First-principles data

We ran DFT-LDA on trigonal CsLiHgF6 (P-31c) and found that its N(E) within ~0.4 eV of EF is 0.606 states/eV per atom.
When orthorhombic SrGeOSe2 (P2_12_12_1) is calculated with r2SCAN meta-GGA, the heat of formation is -1.64 eV per atom.
When tetragonal VFe2Ni3 (P4/mmm) (+2.4% biaxial strain in the (001) plane, other dimensions held) is calculated with DFT (PBEsol), the magnetization M is 1.08 μB/atom.
We ran DFT (PBEsol) on tetragonal TaCo4Al5 (P4/mmm) and found that its bulk elastic modulus is 186 GPa.